HSE06 predicts that nitrogen vacancies in w-InN (charge +3) (remark: a lower structure may have been missed; this charge state may not be the stable one) has a distance from the vacant site to In (the 3 nearest In) of 2.54 Å and a distance from the vacant site to In (the 4th nearest In) of 2.65 Å.